Calculated properties

Task: estimate the TPSS result for Mn2Fe4CdPb (space group R-3m).
Answer: average DOS within approximately ±0.2 eV of the Fermi level 1.138 states/eV per atom, DOS spin polarization near E_F -45.42 % and largest local magnetic moment (spin contribution) 2.755 μB

Task: estimate the r²SCAN result for LiMgGa2Ge2 (space group P3m1) (+6.75% shear strain between [0001] and [1-100]).
Answer: average DOS within approximately ±0.2 eV of the Fermi level 0.270 states/eV per atom

Q: What does PBEsol give for Si4C3Ge (space group Pm)?
A: The average DOS within approximately ±0.2 eV of the Fermi level is 0.130 states/eV per atom.

Q: What does optB86b-vdW give for MgFeO2 (space group No. 166) (+1% uniaxial strain along [1-100])?
A: The average DOS within approximately ±0.2 eV of the Fermi level is 0.461 states/eV per atom, the average electron speed at the Fermi level is 1.915 10⁵ m/s, the DOS spin polarization near E_F is -100 % and the largest local magnetic moment (spin contribution) is 3.549 μB.

Task: estimate the PBE+SOC result for LiTaRu2 (space group No. 225) (on the lattice of LiWRu2).
Answer: average DOS within approximately ±0.2 eV of the Fermi level 0.808 states/eV per atom and average electron speed at the Fermi level 3.883 10⁵ m/s

Task: estimate the WC result for PdNiSi2 (space group No. 26) (+2% uniaxial strain along [001]).
Answer: average DOS within approximately ±0.2 eV of the Fermi level 0.290 states/eV per atom

Q: What does PBE give for InBSb2 (space group No. 156) (at 1.5 GPa)?
A: The average DOS within approximately ±0.2 eV of the Fermi level is 0.271 states/eV per atom and the average electron speed at the Fermi level is 4.727 10⁵ m/s.

Task: estimate the LDA result for HfMoN2 (space group No. 123) (on the lattice of TiMoN2).
Answer: average DOS within approximately ±0.2 eV of the Fermi level 0.554 states/eV per atom and average electron speed at the Fermi level 5.591 10⁵ m/s

Task: estimate the PW91 result for Ti2CdN2 (space group No. 99) (at 10 GPa).
Answer: average DOS within approximately ±0.2 eV of the Fermi level 0.431 states/eV per atom

Q: What does PBE+D3(BJ) give for CuInO2 (space group No. 99) (on the lattice of CuGaO2)?
A: The average DOS within approximately ±0.2 eV of the Fermi level is 0.328 states/eV per atom and the average electron speed at the Fermi level is 5.260 10⁵ m/s.

Task: estimate the PBE+SOC result for HfTaSi2 (space group No. 47).
Answer: average DOS within approximately ±0.2 eV of the Fermi level 0.502 states/eV per atom and average electron speed at the Fermi level 5.738 10⁵ m/s

Q: What does vdW-DF2 give for CrFeI4 (space group No. 8)?
A: The average DOS within approximately ±0.2 eV of the Fermi level is 0.891 states/eV per atom, the DOS spin polarization near E_F is -49.94 % and the largest local magnetic moment (spin contribution) is 4.061 μB.

Q: What does LAK give for Ag3CuIn4 (space group Pmm2)?
A: The average DOS within approximately ±0.2 eV of the Fermi level is 0.307 states/eV per atom.

Task: estimate the WC result for CoAg (space group No. 156).
Answer: average DOS within approximately ±0.2 eV of the Fermi level 0.573 states/eV per atom, average electron speed at the Fermi level 4.701 10⁵ m/s, DOS spin polarization near E_F -47.28 % and largest local magnetic moment (spin contribution) 1.728 μB

Task: estimate the TPSS result for hexagonal close-packed Ti.
Answer: average DOS within approximately ±0.2 eV of the Fermi level 1.070 states/eV per atom and average electron speed at the Fermi level 2.808 10⁵ m/s

Task: estimate the LDA result for SnMoSe4 (space group No. 10) (on the lattice of SnMoS4).
Answer: average DOS within approximately ±0.2 eV of the Fermi level 0.502 states/eV per atom

Q: What does PBE give for TaTiIr2 (space group No. 123)?
A: The average DOS within approximately ±0.2 eV of the Fermi level is 0.637 states/eV per atom.

Q: What does r²SCAN give for Ru3Ir5 (space group No. 38) (-1.2% biaxial strain in the (001) plane) (remark: doubtful: the k-mesh, or the interpolation on it, may be too coarse)?
A: The average DOS within approximately ±0.2 eV of the Fermi level is 0.916 states/eV per atom.

Q: What does revPBE give for CuAu-I-type MnPd (remark: not the ground state)?
A: The average DOS within approximately ±0.2 eV of the Fermi level is 0.405 states/eV per atom, the average electron speed at the Fermi level is 5.925 10⁵ m/s, the DOS spin polarization near E_F is -34.32 % and the largest local magnetic moment (spin contribution) is 3.954 μB.
Experiment gives MnPd (CuAuI type, P4/mmm) an ordered moment of 4.4 μB (for Mn, 298 K, neutron diffraction).

Task: estimate the PBEsol result for ZrGa2-type TiAl2 (+2% uniaxial strain along [010]).
Answer: average DOS within approximately ±0.2 eV of the Fermi level 0.449 states/eV per atom

Task: estimate the PBEsol result for PbNbO3 (space group Pm-3m) (-3.6% biaxial strain in the (001) plane, other dimensions held).
Answer: average DOS within approximately ±0.2 eV of the Fermi level 0.363 states/eV per atom, total energy per atom referenced to zero strain 56.48 meV atom⁻¹ and average in-plane stress (tensile positive) -20.99 GPa

Task: estimate the PBEsol result for infinite-layer CaFeO2 (space group No. 123) (on the lattice of CaCuO2).
Answer: average DOS within approximately ±0.2 eV of the Fermi level 0.458 states/eV per atom, average electron speed at the Fermi level 3.659 10⁵ m/s, DOS spin polarization near E_F -59.20 %, Voigt–Reuss–Hill shear modulus 79.89 GPa, Hill Young's modulus E_H 195.6 GPa and single-crystal elastic constant C12 89.84 GPa

Task: estimate the rVV10 result for WPtTe4 (space group No. 10).
Answer: average DOS within approximately ±0.2 eV of the Fermi level 0.620 states/eV per atom, Voigt–Reuss–Hill shear modulus 21.77 GPa, Hill Young's modulus E_H 56.26 GPa and Poisson's ratio ν_H in the Hill approximation 0.292

Q: What does AM05 give for In3AlNSb3 (space group Pmm2) (+1% biaxial strain in the (001) plane, other dimensions held)?
A: The average DOS within approximately ±0.2 eV of the Fermi level is 0.208 states/eV per atom.

Q: What does PBEsol give for Mg5Ag (space group No. 155) (remark: doubtful)?
A: The average DOS within approximately ±0.2 eV of the Fermi level is 0.292 states/eV per atom.

Q: What does PBE+D3(BJ) give for MoNbSe4 (space group No. 187) (at 8 GPa)?
A: The average DOS within approximately ±0.2 eV of the Fermi level is 0.429 states/eV per atom.

Task: estimate the PBEsol result for ordered Ir2Ge0.5Si0.5 (space group No. 187).
Answer: average DOS within approximately ±0.2 eV of the Fermi level 0.511 states/eV per atom

Q: What does PBE give for HfVNb2N4 (space group No. 10) (+0.8% biaxial strain in the (100) plane)?
A: The average DOS within approximately ±0.2 eV of the Fermi level is 0.546 states/eV per atom, the total energy per atom referenced to zero strain is 1.730 meV atom⁻¹ and the average in-plane stress (tensile positive) is 3.365 GPa.

Task: estimate the r²SCAN result for Mo2Pt3 (space group P-3m1).
Answer: average DOS within approximately ±0.2 eV of the Fermi level 1.156 states/eV per atom

Q: What does PBE+D3(BJ) give for Ge2S2SeTe (space group No. 156)?
A: The average DOS within approximately ±0.2 eV of the Fermi level is 0.449 states/eV per atom.

Task: estimate the WC result for CuBaH3 (space group Pm-3m) (remark: doubtful).
Answer: average DOS within approximately ±0.2 eV of the Fermi level 0.070 states/eV per atom

Task: estimate the PBEsol result for TaTiRu3Co3 (space group P4mm) (-2% biaxial strain in the (001) plane).
Answer: average DOS within approximately ±0.2 eV of the Fermi level 1.143 states/eV per atom, total energy per atom referenced to zero strain 11.77 meV atom⁻¹ and average in-plane stress (tensile positive) -7.389 GPa